With BEEF-vdW on rev-vdW-DF2 geometries, we obtain for an ordered monolayer of the carboxylic acid C7H6O2 (R-COOH → RCOO* + H*, R = phenyl, H* on a surface anion) on bare (-111)-oriented monoclinic HfO$_{2}$ surface (remark: this kind of calculation missed its lab check) a packing density with the lowest energy per molecule (out of 2.29 and 4.58) of 2.29 molecules/nm². Calculations on an ordered monolayer of the phosphonic acid C8H19O3P (R-PO(OH)2 → RPO3H* + H*, R = octyl, H* on a surface anion) on bare monoclinic ZrO2(-111) with BEEF-vdW on rev-vdW-DF2 geometries (remark: this kind of calculation missed its lab check; at one density or more, a proton has passed between the heads, so the equation gives their average form; at one density or more, protons moved, so the layer isn't quite the equation's product) yield a packing density with the lowest energy per molecule (out of 2.25 and 4.51) of 2.25 molecules/nm². Calculations on an ordered monolayer of the aminosilane C15H35NSi (O-H* + R-SiMe2(NMe2) → O-SiMe2R* + HNMe2, R = undecyl) on surface-hydroxylated alpha-Al$_{2}$O$_{3}$(0001) with bridged OH groups at an areal density of 15.3 nm⁻² with optB88-vdW on rev-vdW-DF2 geometries (remark: this kind of calculation missed its lab check) yield a packing density with the lowest energy per molecule (out of 2.04, 2.56 and 3.41) of 2.56 molecules/nm². With r2SCAN+rVV10 on rev-vdW-DF2 geometries, we obtain for an ordered monolayer of the thiol C12H26S (R-SH → RS* + ½ H2, R = dodecyl) on clean copper (111) surface (remark: this kind of calculation missed its lab check; without the metal adatoms that real thiolates bind) a packing density with the lowest energy per molecule (out of 3.64, 4.55 and 5.21) of 3.64 molecules/nm². Calculations on an ordered monolayer of the thiol C6H6S (R-SH → RS* + ½ H2, R = phenyl) on clean tantalum (110) surface with optB88-vdW on rev-vdW-DF2 geometries (remark: this kind of calculation missed its lab check; at one density or more, a packing with broken molecules is lower, so the layer may not last) yield a packing density with the lowest energy per molecule (out of 3.72, 4.35 and 5.21) of 3.72 molecules/nm². Calculations on an ordered monolayer of C6H6O (R-OH → RO* + H*, R = phenyl, H* on a surface anion) on uncoated Cu$_{2}$O(111) substrate with rev-vdW-DF2 (remark: this kind of calculation missed its lab check; a non-stoichiometric surface may be more stable; at one density or more, not every molecule is bonded to the surface; at one density or more, protons moved, so the layer isn't quite the equation's product; at one density or more, includes a rearrangement of the surface) yield a packing density with the lowest energy per molecule (out of 3.23 and 4.84) of 3.23 molecules/nm². With rev-vdW-DF2, we obtain for an ordered monolayer of the carboxylic acid C3H6O2 (R-COOH → RCOO* + ½ H2, R = ethyl) on clean tungsten (110) surface (remark: this kind of calculation missed its lab check; at one density or more, a carboxylate has bent over, and binds through its carbon too) a packing density with the lowest energy per molecule (out of 3.54, 4.04 and 4.72) of 4.72 molecules/nm². With optB88-vdW on rev-vdW-DF2 geometries, we obtain for an ordered monolayer of the thiol C4H10S (R-SH → RS* + H*, R = butyl, H* on a surface anion) on bare wurtzite ZnO(10-10) (remark: this kind of calculation missed its lab check) a packing density with the lowest energy per molecule (out of 2.98, 3.98 and 4.47) of 2.98 molecules/nm².